Computed values

hybrid DFT (HSE06) run on AlZn8Mg7OF31 (Cmm2) finished: calculated Eg = 4.95 eV